Compound, Case, Functional, Remark, Result
polar orthorhombic (Pca21) ZrO2 with Se on 3.12% of the anion sites, "stress-free, Zr32O62Se2 cell, uniform polarization reversal with oxygen crossing the cation planes, through Pbcm", DFT (LDA), not checked against measurements, "switching barrier 81.8 meV per formula unit; energy of the reversed state relative to the start, with the dopants left in place 0.2 meV per formula unit; spontaneous polarization (half the charge switched along c) 55.7 μC/cm²"
"Nb5 on S-deficient monolayer MoS2 (freestanding, one S vacancy per 16 top S sites)", "most stable cluster geometry obtained, surface reaction not included", rev-vdW-DF2, the same calculation in r2SCAN+rVV10 missed its lab check; rests on an intact structure that is metastable against reacting with the surface; the program warned about an electronic state, binding energy per atom against free atoms (positive if bound) 5.50 eV
interstitial oxygen near the interface of SiO2 on Si3N4, "0.5 Å inside a-SiO2 from interface 2, Si coordination number 2 (q = +2) and 2 (q = -2)", DFT-HSE06, one site in one model; includes a wider rearrangement of the stack; the defect moves or rebonds away from this site; not converged with the cell's size; this method missed its lab check; includes rebonding, vertical level above valence band of amorphous Si3N4 (charge +2 to +1) 1.95 eV; relaxation energy after the vertical transition (charge +2 to +1) 1.79 eV; mass-weighted displacement ΔQ between the charge states (+2/+1) 7.4 amu^½ Å
H diffusion along the coincidence interface of Rh(111) with two sheets of graphene, "matched at 13:16 surface cells, rotated by 13.9°, graphene strained by -1.6% and -1.6%", rev-vdW-DF2, the same calculation in r2SCAN missed its lab check; an idealized interface, "activation energy including any defect formation (along [-101]) 0.17 eV; activation energy including any defect formation (along [1-21]) 0.17 eV; activation energy in the easiest direction minus the bulk's -0.22 eV; activation energy in the easiest direction minus the bulk's, plus the segregation energy -0.98 eV"
Ta at the Σ27 (115)[1-10] symmetric tilt grain boundary of fcc Cu, "occupying Cu lattice sites, 3.01 solutes per nm²", DFT-r2SCAN, may depend on the cell's size, "shortest Ta-Ta distance 2.53 Å; shortest Ta-Cu distance 2.66 Å; Bader charge of the Ta solute 0.83 e; expansion normal to the boundary, relative to the clean one 0.14 Å"
Ga2O3 (amorphous), "reaction Ga-O + HBr → Ga-Br + H-O of one molecule with one Ga-O bond, product of attack at the Ga of one GaO6 unit, on a typical 2.01 Å bond whose leaving O was shared by 3 Ga at 112° and 136° to it", r2SCAN+rVV10, a learned potential made the glass; other bonds change too; the molecule falls apart with no barrier, Bader charge of the attacked Ga 1.89 e; Bader charge of the leaving O -1.29 e; Bader charge of the molecule's Br -0.51 e; Bader charge of the transferred H 0.63 e
clean In0.5Ga0.5As(110) slab, "C atom (bonded to 3 H and N; one of 4 alike) of intact adsorbed SiMe2(NMe2)2, surface coverage 0.69 nm⁻²", HSE06 ΔSCF on r2SCAN+rVV10 geometries, "its lab check passed, but had no case like this; the alloy is an ordered stand-in", "core-level C 1s binding energy (from the vacuum level of the adsorbate-free surface, calibrated to one measured line) 290.84 eV"
V_Si–H complex near the interface of Si3N4 on Si(001), 3.8 Å on the silicon side of interface no. 1, DFT-HSE06, one site in one model; the passivant doesn't stay bonded at the defect; its rebonding leaves an atom further out short of a bond, "net spin moment (charge state +2) 1 μB; length of the H atom's shortest bond, to Si (charge state +2) 1.501 Å; intrinsic atomic orbital (IAO) charge of the H atom (charge state +2) -0.15 e; largest Hirshfeld spin of one atom, on Si (charge state +2) 0.46 μB"
Si–O bond cleavage in Si(OH)3-OB(OH)2 (a borosilicate glass cluster model) by H2PO4⁻ in aqueous solution, "with 3 extra explicit water molecules and 1 M etchant, via an associative route", ωB97M-V/C-PCM//B3LYP-D4, this method missed its lab check, "Gibbs energy of the reactant complex relative to the separated reactants (25 °C) -4.4 kJ/mol; Gibbs energy of the first transition state relative to the separated reactants (Si-O forms, 25 °C) 14.0 kJ/mol; Gibbs energy of the intermediate relative to the separated reactants (adduct, 25 °C) 12.8 kJ/mol; Gibbs energy of the second transition state relative to the separated reactants (Si-O breaks and H transfer, 25 °C) 43.9 kJ/mol; Gibbs energy of the product complex relative to the separated reactants (25 °C) 0.5 kJ/mol"
the aqueous reaction CH3C(O)OOH + Si(OH)3(Ge(SiH3)3) → CH3COOH + Si(OH)3(OGe(SiH3)3), "undissociated molecules at 1 mol/L in pure water, no explicit solvent", PBE0-D3(BJ)/SMD//B3LYP-D4, checked against only a few measurements, Gibbs energy of reaction at 25 °C -420.6 kJ/mol
H-covered Ge(001)-2×1, "reaction Ga(CH3)3(g) + H* → Ga(CH3)2* + CH4(g) (exchange with a surface group; the two bonds swap partners) at a surface Sn atom next to Ge, 2.56 nm² cell", RPBE//r2SCAN+rVV10, not checked against measurements, "activation barrier (from the adsorbed state) 0.71 eV; transition-state energy (relative to the separated reactants) 1.05 eV; reverse barrier (from the adsorbed products) 1.91 eV; overall barrier (largest rise from any state to a later one, desorption included) 1.05 eV"
tetragonal rutile tin dioxide, "F-on-O substitution next to a Ga-on-Sn substitution, ground-state structure at each charge state q", HSEsol, the supercell may bias an open shell's anisotropy; not checked against measurements, "slope of the formation energy with tensile biaxial strain in the (001) plane (charge +1, Fermi level at the valence band top) 44 meV/%; slope of the formation energy with tensile strain under uniaxial stress along [100] (charge +1, Fermi level at the valence band top) 9 meV/%"